DFT results

Formula, Symmetry, Case, Functional, Remark, Result
NiSi, Pmmn, "neutral missing Ni atom, 32-atom host supercell", PBEsol, -, mean density of states in a window of roughly ±0.4 eV centred on E_F 0.304 states/eV per atom
Ga2NAs, P3m1, "neutral missing N atom, 36-atom host supercell", PBE, -, mean density of states in a window of roughly ±0.4 eV centred on E_F 0.164 states/eV per atom
MoTaS2Se2, P-6m2, "neutral missing Ta atom, biaxial ε_∥ = -3%, (0001) plane in the ordered lattice's basis, cell size 24 atoms", PBE+D3(BJ), -, mean density of states in a window of roughly ±0.4 eV centred on E_F 0.228 states/eV per atom
TiVO4, P-421m, -, r²SCAN+D3(BJ)-ATM, -, mean density of states in a window of roughly ±0.4 eV centred on E_F 0.351 states/eV per atom; spin polarisation of the electronic states near the Fermi level 99.51 %; max. atomic spin moment m_s 0.805 μ_B
WSiC2, P3m1, -, WC, -, mean density of states in a window of roughly ±0.4 eV centred on E_F 0.295 states/eV per atom
ZrRe2, P63/mmc, "neutral Re vacancy (site 2 of 2), 36-atom cell", PBE, -, mean density of states in a window of roughly ±0.4 eV centred on E_F 0.936 states/eV per atom
ordered Ge0.125Si0.875, R3, -, PBE, -, mean density of states in a window of roughly ±0.4 eV centred on E_F 0.125 states/eV per atom
Rh3Ti, Pm-3m, -, PBEsol, -, mean density of states in a window of roughly ±0.4 eV centred on E_F 0.840 states/eV per atom
ordered Hf0.6Zr0.4N, C2/m, "O atom occupying a N lattice site (site 3 of 3), x_O = 6.67%", PW91, -, mean density of states in a window of roughly ±0.4 eV centred on E_F 0.318 states/eV per atom
BIn3Sb2As2, Amm2, -, PBEsol, -, mean density of states in a window of roughly ±0.4 eV centred on E_F 0.167 states/eV per atom
ordered Ge0.5SiSn0.5C, I-4m2, -, AM05, -, mean density of states in a window of roughly ±0.4 eV centred on E_F 0.151 states/eV per atom
ZrN, P63/mmc, with +1.5% equibiaxial strain applied parallel to (0001), rev-vdW-DF2, -, mean density of states in a window of roughly ±0.4 eV centred on E_F 0.250 states/eV per atom
HfMg, R-3m, "neutral missing Hf atom, 32-atom host supercell", AM05, -, mean density of states in a window of roughly ±0.4 eV centred on E_F 0.823 states/eV per atom
ZrHf2N2, R-3m, -, PBE, -, mean density of states in a window of roughly ±0.4 eV centred on E_F 0.422 states/eV per atom
Heusler SnAg2Li, -, -, r²SCAN, -, mean density of states in a window of roughly ±0.4 eV centred on E_F 0.232 states/eV per atom
ordered Ta0.5Nb0.5As0.25P0.75, C2, -, r²SCAN, -, mean density of states in a window of roughly ±0.4 eV centred on E_F 0.185 states/eV per atom
orthorhombic PtSi, -, -, LDA (VWN), -, mean density of states in a window of roughly ±0.4 eV centred on E_F 0.236 states/eV per atom
In2CaSi2, P2, -, r²SCAN, -, mean density of states in a window of roughly ±0.4 eV centred on E_F 0.176 states/eV per atom
NbHf3C4, R-3m, "neutral missing Hf atom (site 2 of 2), 32-atom host supercell", r²SCAN, -, mean density of states in a window of roughly ±0.4 eV centred on E_F 0.268 states/eV per atom
ordered HfTa1.5Nb0.5C3, P2/m, "Pb atom occupying a Ta lattice site (site 1 of 2), 1-in-6 replacement", r²SCAN, -, mean density of states in a window of roughly ±0.4 eV centred on E_F 0.258 states/eV per atom
Ta3GeSi5, C2, "neutral Si-on-Ta antisite (10-fold site), 27-atom cell", PBE, -, mean density of states in a window of roughly ±0.4 eV centred on E_F 0.324 states/eV per atom
Au3Mg2, P-3m1, -, r²SCAN, -, mean density of states in a window of roughly ±0.4 eV centred on E_F 0.312 states/eV per atom
Si4GeC3, P-43m, "Sb substituting for Si, 1 in 16", PBEsol, -, mean density of states in a window of roughly ±0.4 eV centred on E_F 0.061 states/eV per atom
ordered Si2.5GeSn0.5C, R3m, -, r²SCAN, -, mean density of states in a window of roughly ±0.4 eV centred on E_F 0.192 states/eV per atom
Zr2N, P42/mnm, "Nb atom occupying a Zr lattice site, x_Nb = 12.5%", PBEsol, -, mean density of states in a window of roughly ±0.4 eV centred on E_F 0.472 states/eV per atom
AlRh3, P63/mmc, "neutral missing Rh atom, 24-atom host supercell", LDA, -, mean density of states in a window of roughly ±0.4 eV centred on E_F 1.058 states/eV per atom
Nb3As, Pm-3n, "Ge atom occupying an As lattice site, x_Ge = 12.5%", rev-vdW-DF2, -, mean density of states in a window of roughly ±0.4 eV centred on E_F 0.798 states/eV per atom
Nb3B2, P4/mbm, "Hf atom occupying a Nb lattice site (6-fold site), 1-in-18 replacement", PBE, -, mean density of states in a window of roughly ±0.4 eV centred on E_F 0.352 states/eV per atom
Fe3Al, Fm-3m, "Mo substituting for Fe (next to 8 Fe), 1 in 24", PBE, doubtful, mean density of states in a window of roughly ±0.4 eV centred on E_F 0.982 states/eV per atom; spin polarisation of the electronic states near the Fermi level -26.24 %; total magnetic moment per cell 41.41 μ_B; max. atomic spin moment m_s 2.423 μ_B
Ni3Co3Fe2, Pmmm, -, PBEsol, -, mean density of states in a window of roughly ±0.4 eV centred on E_F 0.905 states/eV per atom; spin polarisation of the electronic states near the Fermi level -50.69 %; max. atomic spin moment m_s 2.734 μ_B
Mo2WNbS8, P3m1, -, PBE+D3(BJ), doubtful, mean density of states in a window of roughly ±0.4 eV centred on E_F 0.187 states/eV per atom
L12 Pd3Fe, -, "Mn atom occupying a Fe lattice site, x_Mn = 25%", PBE, -, mean density of states in a window of roughly ±0.4 eV centred on E_F 0.907 states/eV per atom; spin polarisation of the electronic states near the Fermi level -36.78 %; total magnetic moment per cell 17.34 μ_B; max. atomic spin moment m_s 3.898 μ_B